Q: What does HSE06 on r2SCAN geometries give for an In atom (bonded to 6 O; 3.79 Å from the defect) at an O vacancy with one H 3.2 Å away (charge -1; as H on metal; the missing O was bonded to 1 In and 2 Ga; the metals nearest to the vacant site are In at 1.7 Å, Ga at 1.7 Å, Ga at 2.2 Å, Ga at 2.6 Å and Ga at 3.5 Å) in amorphous indium gallium oxide with an atomic In:Ga ratio of 1:1 (remark: such values missed their lab check, which had only other elements; a learned potential made the glass; metals trap two of the electrons, and in HSE06 such forms are almost never as stable as charge +1; includes a lasting rearrangement of the glass)?
A: The quadrupole coupling C_Q of ¹¹⁵In is 102 MHz.

Q: What does HISS give for Be at the Ga position adjacent to Al at the Ga position in wurtzite GaN (μ_tot(q = 0) = 1 μB, μ_tot(q = -1) = 0 μB) (remark: this method missed its lab check)?
A: The transition level above valence band (0/-1) is 0.92 eV and the transition level below conduction band (0/-1) is 3.14 eV.

Q: What does hybrid DFT (HSE06) give for Zr at the Al position adjacent to Si at the Al position in w-AlN (charge +1, spin 1/2, about C1 symmetry, nucleus: Al with 4 N at 1.86 to 1.95 Å, 3.27 Å from the atom with the most spin) (remark: the isotropic part lacks core polarization)?
A: The isotropic ²⁷Al hyperfine coupling a is 12.8 MHz and the axial ²⁷Al hyperfine coupling b (A∥ = a + 2b) is 1.41 MHz.

Task: estimate the optB88-vdW//rev-vdW-DF2 result for the reaction Ni(tmeda)(C2H5)Cl* → Ni(tmeda)Cl* + C2H5* on Al-terminated Ni2Al3(10-11) (tmeda: tetramethylethylenediamine) (remark: this method puts whole depositions too far uphill; a bond is so stretched that an adsorbate may be little more than its pieces; a pose with a barely broken bond is lower).
Answer: reaction energy (each species adsorbed separately) -1.70 eV

Task: estimate the r2SCAN-D4//ωB97X-D3(BJ) result for the gas-phase ligand-exchange reaction SiBr4 + Ga(CH3)3 → SiBr3CH3 + Ga(CH3)2Br (remark: not checked against measurements).
Answer: activation enthalpy at 298 K (from separated reactants, singlet path) 98.7 kJ/mol

Q: What does HISS give for B on Si's site next to Si on N's site in beta-Si3N4 (P63/m) (on the N site with 3 Si neighbours at a mean 1.73 Å, net spin 1 μB at charge +1 and 0 μB at charge 0) (remark: the same atoms are lower as another defect)?
A: The mass-weighted displacement ΔQ between the charge states (+1/0) is 1.11 amu^½ Å and the largest displacement of an atom between the charge states (+1/0) is 0.19 Å.

Q: What does PBEsol on r2SCAN geometries give for a single Mg atom inserted into an amorphous SiCN:H network with 21 at.% H (EF at midgap) (remark: not checked against measurements; the glass is a bond-switching model; no lower charge was tried; the guest binds to a flaw of the glass in some cells)?
A: The most stable charge state is 0.00 e.

Task: estimate the HSE06 ΔSCF on r2SCAN+rVV10 geometries result for an F atom (bonded to B; F-B 1.38 Å; one of 2 alike) of intact adsorbed BF3 on clean GaAs(110) (surface concentration Γ = 0.74 nm⁻²) (remark: its lab check passed, but had no case like this).
Answer: core-level F 1s binding energy (from the vacuum level of the adsorbate-free surface, calibrated to one measured line) 690.84 eV